## Zr3N (R-3c)
DFT (r2SCAN) results
formation energy: -1.03 eV/atom

## layered LiRhO2 (R-3m), (11-20) surface, 9.1 Å film
N12-SX results
calculated smallest direct gap: 1.149 eV

## orthorhombic Ni2HfSi (Pmma), (001) surface, 6.0 Å slab
DFT (PBEsol) results
surface energy: 2.67 J/m2

## hexagonal InGaS2 (P6_3mc)
DFT-LDA results
calculated band gap: 0.82 eV

## rhombohedral RhPt3Pd3 (R-3), (0001) surface, 9.0 Å slab
r2SCAN+SOC results
remark: doubtful: it includes the strain energy of another functional's geometry
surface energy: 1.69 J/m2

## Sc6CoAg2 (Amm2), Y substituting for Sc (site 2 of 4), 1 in 18
hybrid DFT (HSE06) results
remark: doubtful: the cells may differ in a second way, such as a distortion that only some of them made, so their differences needn't come from the stated change
substitution energy: -0.07 eV

## Nb2WCN2 (P-6m2), (11-20) surface, 8.8 Å film
v2-sregTM results
density of states within about 0.2 eV of the Fermi level: 0.445 states/eV per atom

## tetragonal ScPd2Cu (I4/mmm), (100) surface, 10.1 Å slab
DFT (r2SCAN) results
work function: 3.85 eV

## cubic NaBaSrO6I (F-43m)
DFT (PBEsol) results
density: 5.525 g/cm³
lattice constant a: 8.272 Å
mean distance from Ba to its 12 nearest neighbours: 2.928 Å
mean distance from Sr to its 12 nearest neighbours: 2.928 Å

## orthorhombic CoGa2Al6 (Immm)
DFT (r2SCAN) results
lattice constant a: 4.112 Å
lattice constant b: 5.953 Å
lattice constant c: 12.46 Å
density: 3.921 g/cm³
mean distance to the nearest neighbour: 2.434 Å
shortest distance between two atoms: 2.363 Å

## cubic MgHfPtPd (F-43m), neutral Pt-on-Hf antisite defect, 32-atom supercell, elemental reference states
hybrid DFT (HSE06) results
remark: doubtful: it includes the strain energy of another functional's geometry
formation energy: 1.16 eV

## Hf2VAuC (P4/mmm)
N12 results
density of states within about 0.4 eV of the Fermi level: 0.625 states/eV per atom
spin polarisation near the Fermi level: -8.62 %
largest spin moment on one atom: 0.793 μB